DFT results

compound & symmetry & case & theory & remark & theoretical bandgap [eV] & experiment \\
\hline
HfAu2Al & P63/mmc & (10-10) surface, 3.8 Å film & HISS & - & 0.00 & - \\
RhPt8Pd2 & C2/m & (001) surface, 5.9 Å film & r²SCAN+D3(BJ)-ATM & - & 0.00 & - \\
tetragonal Zr$_{3}$Fe$_{2}$Au & P4/mmm & - & DFT-HSE06 & - & 0.00 & - \\
orthorhombic Pd$_{3}$In$_{2}$Sb & Cmcm & - & DFT-r2SCAN & - & 0.00 & - \\
tetragonal Ir$_{5}$CoAl$_{4}$ & P4/mmm & (110) surface, t$_{film}$ = 4.2 Å & DFT-HSE06 & - & 0.00 & - \\
tetragonal Ta$_{2}$NbWC$_{4}$ & P4mm & (110) surface, t$_{film}$ = 11.1 Å & HSEsol & - & 0.00 & - \\
tetragonal In$_{3}$Ga$_{2}$P$_{5}$ & I$\bar{4}$m2 & (100) surface, t$_{film}$ = 6.0 Å & DFT-PBEsol & - & 0.30 & - \\
orthorhombic Zr$_{5}$CN$_{4}$ & Immm & (010) surface, t$_{film}$ = 9.1 Å & DFT-HSE06 & - & 0.00 & - \\
monoclinic Na$_{2}$HgF$_{4}$ & C2/m & - & vdW-DF3-opt2 & - & 2.37 & - \\
rhombohedral In$_{3}$Al$_{2}$PSb$_{4}$ & R3m & - & OFR2 & - & 0.00 & - \\
Mg5S4Se & I4/mmm & (100) surface, 3.7 Å film & HISS & - & 3.06 & - \\
cubic YRhPdZn & F$\bar{4}$3m & (110) surface, t$_{film}$ = 11.4 Å & DFT (LDA) & - & 0.00 & - \\
Sr3Ca5 & R-3m & (11-20) surface, 6.0 Å film & optB88-vdW & - & 0.00 & - \\
cubic Mg$_{6}$Sb$_{2}$N & Fm$\bar{3}$m & - & DFT-PBEsol & - & 0.00 & - \\
orthorhombic CuBiSF$_{2}$ & Cmcm & - & mBEEF & - & 2.22 & - \\
monoclinic InSbS & Cm & two-dimensional crystal, number of layers: 1 & HSE06+D3 & - & 1.86 & - \\
Mg2Ir3Sb & P-3m1 & - & HISS & - & 0.00 & - \\
trigonal Ba$_{2}$Zn$_{2}$O$_{2}$SeTe & P3m1 & (11$\bar{2}$0) surface, t$_{film}$ = 8.4 Å & DFT-HSE06 & - & 3.03 & - \\
CsCl-type CaPd & Pm-3m & (110) surface, 14.7 Å film & DFT-HSE06 & - & 0.00 & - \\
orthorhombic IrCo$_{4}$Al$_{5}$ & Cmmm & - & HISS & - & 0.00 & - \\
cubic TaSn & P2$_{1}$3 & (001) surface, t$_{film}$ = 10.8 Å & DFT-HSE06 & - & 0.00 & - \\
tetragonal CaIr$_{2}$Zn$_{4}$ & I4/mmm & (101) surface, t$_{film}$ = 8.2 Å & r²SCAN+SOC & - & 0.00 & - \\
monoclinic GeSi$_{7}$ & C2/m & - & DFT-r2SCAN & - & 0.00 & - \\
rhombohedral GeBi$_{2}$Se$_{4}$ & R$\bar{3}$m & two-dimensional crystal, 2-layer stack & HSE12 & - & 1.14 & - \\
tetragonal Nb$_{8}$Mn & I4/mmm & - & DFT-PBEsol & - & 0.00 & - \\
LiSrBi & P4/nmm & - & DFT-PBEsol & - & 0.60 & - \\
In3Ga2As4Sb & Cm & (010) surface, 8.5 Å film & HISS & - & 1.85 & - \\
BaMnF4 & Cmc21 & (010) surface, 15.1 Å film & DFT-HSE06 & not the ground state & 4.33 & - \\
rhombohedral Sr$_{4}$Pt$_{2}$Pd & R$\bar{3}$m & - & DFT-HSE06 & - & 0.00 & - \\
orthorhombic MoIr$_{2}$ & Cmcm & - & DFT-HSE06 & - & 0.00 & - \\
orthorhombic Cu$_{3}$AgTiTe$_{4}$ & I222 & - & DFT-PBEsol & - & 0.91 & - \\
cubic zinc gallium selenide & Fd$\bar{3}$m & - & B3PW91 & - & 1.55 & ZnGa2Se4 (phase not stated): band gap 2.2 eV (298 K, approximate value) \\